Formula, Symmetry, System, Theory, Remark, Result
HCOOH* on Ru(101̄5), -, -, detailed balance with unit sticking on rev-vdW-DF2, "this method missed its lab check on binding energies; some starts fell apart, so it may be short-lived", log10 of the rate constant for desorption in s⁻¹ at 200 °C 3.7; log10 of the rate constant for desorption in s⁻¹ at 300 °C 6.0; log10 of the rate constant for desorption in s⁻¹ at 400 °C 7.6
amorphous In-Zn oxide (In:Zn = 1:3), -, "Zn atom (bonded to 5 O; 3.41 Å from the defect) at an O vacancy holding one H (charge -1; as H on metal; the missing O was bonded to 1 In and 3 Zn; nearest metals Zn at 1.5 Å, Zn at 1.7 Å, Zn at 1.8 Å, Zn at 2.6 Å and Zn at 2.9 Å)", DFT-r2SCAN, "such values missed their lab check; a learned potential made the glass; metals trap two of the electrons, and in HSE06 such forms are almost never as stable as charge +1", ⁶⁷Zn quadrupole coupling constant (C_Q) 9.9 MHz; asymmetry parameter η of the electric field gradient tensor 0.74
a free-standing (101) film of 12 cation layers cut from polar orthorhombic (Pca21) Hf0.5Zr0.5O2, -, "polar axis c, Hf and Zr in alternate planes, 1×2 cell, with 1 × (O²⁻ added on the positive face and O²⁻ taken off on the negative face) per 74 Å² cell", r2SCAN+rVV10, not checked against measurements, "effective coordination number in cation layer 7, counted from the positively polarized surface 6.8; effective coordination number in cation layer 8, counted from the positively polarized surface 6.8; effective coordination number in cation layer 9, counted from the positively polarized surface 6.8; effective coordination number in cation layer 10, counted from the positively polarized surface 6.7; effective coordination number in cation layer 11, counted from the positively polarized surface 6.2; effective coordination number in cation layer 12, counted from the positively polarized surface 5.0"
the reaction SiBr2* → SiBr* + Br* on Si-terminated C54-TiSi2(111) precovered with 17.6 Si per nm², -, 1.36 nm² cell, rev-vdW-DF2, "this method missed its lab check on clean surfaces' barriers; the layer has a lower arrangement that the search missed; the barrier may be far too high, as the path may not begin at the reactant's lowest pose; the surface itself rearranges; the layer rearranges into a lower form than its reference; the search may have missed a lower arrangement of the layer; the clean surface's value is doubtful", ΔETS relative to the clean surface (gas-phase reference for both) -0.91 eV
bare Mo(110) versus amorphous SiO2 with 4.1 OH per nm², -, "initial uptake of HfCl4 with no inhibitor, precursor at 10 Pa", transition-state theory on optB88-vdW//r2SCAN+rVV10 (no better than guessing on published processes), "r2SCAN+rVV10 missed its lab check on sticking probabilities; first steps on ideal surfaces, not a film's selectivity; one patch of a glass that a learned potential made; the slab has a lower form; this approach missed its lab check on selectivity; uptake on Mo(110) may be too high", log10 of the Mo(110)/SiO₂ uptake rate ratio at 150 °C 0.0; log10 of the Mo(110)/SiO₂ uptake rate ratio at 250 °C 0.0; log10 of the Mo(110)/SiO₂ uptake rate ratio at 350 °C 0.1
polar orthorhombic HfO₂, Pca2₁, point defect Cd_Hf, DD-RSH-CAM, -, ε(0/−2) − Ev 1.89 eV; Ec − ε(0/−2) 5.22 eV
the Σ51 (117)[1-10] symmetric tilt grain boundary in fcc Ir, -, -, DFT-r2SCAN, this method missed its lab check, grain boundary formation energy 1.728 J m-2; interface excess volume per area 0.33 Å
Si(100)-(2×1):H with H–Si–Si–H dimers, -, "surface Si atom (bonded to 3 Si, and to Si of the adsorbate; level with the adsorbate-free surface's top heavy atom) beside the adsorbed product of the step Si-H* + SiCl4 → Si-SiCl3* + HCl, adsorbate coverage of 0.85 per nm²", r2SCAN on r2SCAN+rVV10 geometries, the product may have lower forms, "Bader atomic charge q(Si) in the electronic ground state 0.15 e; Bader charge on Si in the core-hole state, including the charge of the hole -1.48 e"